Calculated properties

Q: What does HSE06 give for a Si vacancy with added H near the interface of HfO2/SiO2 on Si0.75Ge0.25(001) strained to Si (3.1 Å into the Si0.75Ge0.25 from interface 1, the upper (001) face of Si0.75Ge0.25 against SiO2) (remark: one site in one model)?
A: The total spin magnetization in charge state -2 is 1 μ_B, the length of the shortest bond formed by the H atom, with Si, charge state -2 is 1.489 Å, the IAO charge of the H atom, charge state -2 is -0.06 e and the highest Hirshfeld atomic spin density, on Si, q = -2 is 0.24 μ_B.

Task: estimate the HSE06 result for interstitial H near the Si2N2O/Si(001) interface (4.5 Å into the amorphous Si2N2O from interface 2, bonded to 1 N at charge +1, bonded to 2 Si at charge -1) (remark: one site in one model).
Answer: total spin magnetization in charge state -1 0.00 μ_B, length of the shortest bond formed by the H atom, with Si, charge state -1 1.698 Å and IAO charge of the H atom, charge state -1 -0.28 e

Task: estimate the HSE06 result for oxygen-vacancy–nitrogen complex near the interface of an amorphous Al2O3 film on amorphous In3GaZn2O8 (2.6 Å into the amorphous In3GaZn2O8 from interface 1) (remark: one site in one model).
Answer: total spin magnetization in charge state -1 0.00 μ_B, length of the shortest bond formed by the N atom, with Zn, charge state -1 1.899 Å and IAO charge of the N atom, charge state -1 -1.12 e

Task: estimate the HSE06 result for substitutional titanium (Ti_Zn) with additional hydrogen near the a-Al2O3/a-InGaZn4O7 heterointerface (2.3 Å into the amorphous InGaZn4O7 from interface 1) (remark: one site in one model).
Answer: total spin magnetization in charge state +2 1 μ_B and highest Hirshfeld atomic spin density, on Ti, q = +2 0.83 μ_B

Task: estimate the HSE06 result for O_i near the a-SiO2/a-InGaZnO4 interface (1.7 Å into the amorphous InGaZnO4 from interface 2, bonded to 1 O at charge +2, bonded to 1 Ga + 1 In + 1 Zn at charge -2) (remark: one site in one model).
Answer: total spin magnetization in charge state 0 0.00 μ_B, shortest interatomic distance from the O atom to a bonded neighbor, O, charge state 0 1.448 Å and IAO charge of the O atom, charge state 0 -0.55 e

Task: estimate the HSE06 result for adjacent S vacancies in the same plane of free-standing monolayer 1T-SnS2 (remark: the same atoms are lower as another defect; such sites, shapes and spins missed their lab check).
Answer: net magnetic moment from spin at q = +2 0.0 μ_B, net magnetic moment from spin at q = +1 1 μ_B, net magnetic moment from spin at q = 0 0.0 μ_B, net magnetic moment from spin at q = -1 1 μ_B and net magnetic moment from spin at q = -2 0.0 μ_B

Task: estimate the HSE06 result for an N dangling bond (back-bonded to two Si atoms) with added H near the Si3N4/Si(001) interface (0.7 Å into the Si from interface 1) (remark: one site in one model).
Answer: total spin magnetization in charge state 0 0.00 μ_B

Q: What does HSE06 give for an O dangling bond (backed by one Si) with added H near the interface of SiO2 on Si(001) (4.0 Å into the amorphous SiO2 from interface 1) (remark: one site in one model)?
A: The total spin magnetization in charge state 0 is 0.00 μ_B.

Q: What does HSE06 give for substitutional aluminum (Al_In) with additional hydrogen near the a-HfO2/a-In3GaZn2O8 heterointerface (1.5 Å into the amorphous In3GaZn2O8 from interface 1) (remark: one site in one model)?
A: The total spin magnetization in charge state -1 is 0.00 μ_B.

Task: estimate the HSE06 result for In-site Ag in free-standing InSe single layer (remark: such sites, shapes and spins missed their lab check).
Answer: net magnetic moment from spin at q = 0 0.0 μ_B, nearest-neighbour Ag–Se distance in charge state 0 2.52 Å, Bader charge of the Ag atom in charge state 0 0.27 e, net magnetic moment from spin at q = -1 1 μ_B, nearest-neighbour Ag–Se distance in charge state -1 2.64 Å and Bader charge of the Ag atom in charge state -1 0.13 e

Q: What does HSE06 give for a Si dangling-bond center (•Si≡N3) with its Si replaced by Al near the interface between SiO2 and the underlying Si3N4 (2.0 Å into the amorphous Si3N4 from interface 1) (remark: one site in one model)?
A: The total spin magnetization in charge state -1 is 1 μ_B, the length of the shortest bond formed by the Al atom, with N, charge state -1 is 1.84 Å, the IAO charge of the Al atom, charge state -1 is 0.70 e and the highest Hirshfeld atomic spin density, on Al, q = -1 is 0.61 μ_B.

Task: estimate the HSE06 result for an O vacancy in the interfacial region of orthorhombic Hf0.5Zr0.5O2(100) on amorphous SiO2 (5.7 Å into the amorphous SiO2 from interface 1, at a site bonded to 2 Si) (remark: one site in one model).
Answer: total spin magnetization in charge state +1 1 μ_B, minimum silicon–silicon separation across the vacancy in the +1 charge state 4.82 Å and highest Hirshfeld atomic spin density, on Si, q = +1 0.67 μ_B

Task: estimate the r2SCAN result for an extra Li atom in hydrogenated amorphous silicon carbide (SiC:H) with 42% H (charge +1, mean over cells) (remark: the glass is a bond-switching model).
Answer: M_tot at the migration TS 0 μ_B, d_NN(Li) at the migration transition state 1.81 Å and strain energy of the glass at the transition state of migration 0.00 eV

Q: What does HSE06 give for C replacing one Se atom in isolated 1L puckered SnSe (remark: such sites, shapes and spins missed their lab check)?
A: The net magnetic moment from spin at q = -2 is 0.0 μ_B, the nearest-neighbour C–Sn distance in charge state -2 is 2.18 Å and the Bader charge of the C atom in charge state -2 is -1.65 e.

Q: What does HSE06 give for an N dangling bond (backed by three Ga) with S in place of the N near the interface of Al2O3 on Al0.25Ga0.75N(0001) (1.2 Å into the Al0.25Ga0.75N from interface 2, the N face, (000-1), of Al0.25Ga0.75N against Al2O3) (remark: one site in one model)?
A: The total spin magnetization in charge state 0 is 0.00 μ_B, the length of the shortest bond formed by the S atom, with Ga, charge state 0 is 2.268 Å and the IAO charge of the S atom, charge state 0 is -0.19 e.

Q: What does HSE06 give for a Ga dangling bond back-bonded to three N atoms near the interface of SiO2 on the polar faces of GaN (0.7 Å into the GaN from interface 1, the Ga face, (0001), of GaN against SiO2) (remark: one site in one model)?
A: The total spin magnetization in charge state -1 is 0.00 μ_B, the length of the shortest bond formed by the Ga atom, with N, charge state -1 is 2.098 Å and the IAO charge of the Ga atom, charge state -1 is 0.34 e.

Task: estimate the HSE06 result for Pt on N's site in free-standing monolayer h-BN (remark: such sites, shapes and spins missed their lab check).
Answer: net magnetic moment from spin at q = -1 0.0 μ_B, nearest-neighbour Pt–B distance in charge state -1 2.03 Å and Bader charge of the Pt atom in charge state -1 -1.30 e

Q: What does HSE06 give for interstitial H near the interface of amorphous Al2O3 on amorphous InGa3Zn2O8 (0.1 Å into the amorphous InGa3Zn2O8 from interface 2, bonded to 1 O at charge +1, bonded to 1 Ga + 1 In at charge -1) (remark: one site in one model)?
A: The total spin magnetization in charge state +1 is 0.00 μ_B, the length of the shortest bond formed by the H atom, with O, charge state +1 is 0.965 Å and the IAO charge of the H atom, charge state +1 is 0.37 e.

Task: estimate the HSE06 result for an N DB with two Al back bonds and one Ga back bond near the Si3N4/Al0.25Ga0.75N interfaces on the polar faces (1.0 Å into the Al0.25Ga0.75N from interface 2, the N face, (000-1), of Al0.25Ga0.75N against Si3N4) (remark: one site in one model).
Answer: total spin magnetization in charge state 0 1 μ_B, length of the shortest bond formed by the N atom, with Al, charge state 0 1.882 Å, IAO charge of the N atom, charge state 0 -0.69 e and highest Hirshfeld atomic spin density, on N, q = 0 0.72 μ_B

Q: What does HSE06 give for an adsorbed selenium atom on freestanding single-layer WSe2 (2H phase) under a biaxial tensile strain of 2% (remark: such sites, shapes and spins missed their lab check)?
A: The net magnetic moment from spin at q = 0 is 0.0 μ_B.

Q: What does HSE06 give for H_i near the a-Al2O3/a-InGaZnO4 interface (1.7 Å into the amorphous InGaZnO4 from interface 1, bonded to 1 O at charge +1, bonded to 1 Ga + 1 In at charge -1) (remark: one site in one model)?
A: The total spin magnetization in charge state +1 is 0.00 μ_B, the length of the shortest bond formed by the H atom, with O, charge state +1 is 0.963 Å and the IAO charge of the H atom, charge state +1 is 0.37 e.

Task: estimate the HSE06 result for interstitial H near the interface of pseudomorphic Si0.75Ge0.25 on Si(001) (4.1 Å into the Si from interface 1, bonded to 2 Si at charge +1, bonded to 1 Si at charge -1) (remark: one site in one model).
Answer: total spin magnetization in charge state -1 0.00 μ_B, length of the shortest bond formed by the H atom, with Si, charge state -1 1.714 Å and IAO charge of the H atom, charge state -1 -0.24 e

Q: What does HSE06 give for an O vacancy with added H near the interface of amorphous HfO2 on amorphous InGa3Zn2O8 (0.7 Å into the amorphous InGa3Zn2O8 from interface 2) (remark: one site in one model)?
A: The total spin magnetization in charge state +1 is 0.00 μ_B, the length of the shortest bond formed by the H atom, with Ga, charge state +1 is 1.655 Å and the IAO charge of the H atom, charge state +1 is -0.26 e.

Q: What does HSE06 give for a V_O complex with 2 N replacing 2 neighboring O, near the a-HfO2/a-InGaZn4O7 interface (0.6 Å into the amorphous InGaZn4O7 from interface 1) (remark: one site in one model)?
A: The total spin magnetization in charge state +1 is 1 μ_B and the highest Hirshfeld atomic spin density, on N, q = +1 is 0.78 μ_B.